DFT results

r²SCAN ΔSCF on r²SCAN+rVV10 geometries run on hydroxylated monoclinic ZrO2(-111) surface (4.5 bridging OH/nm²), surface Zr atom (bonded to 7 O and H; 1.7 Å below the adsorbate-free surface's top heavy atom) beside intact adsorbed trisilylamine, adsorbed at an areal density of 0.75/nm² (remark: its lab check passed, but had no case like this; its calibration, in a metal, may not carry over; less sure for a transition metal in a compound) finished: Zr 3d5/2 binding energy (referenced to the vacuum level of the adsorbate-free surface, calibrated to one measured line) = 186.22 eV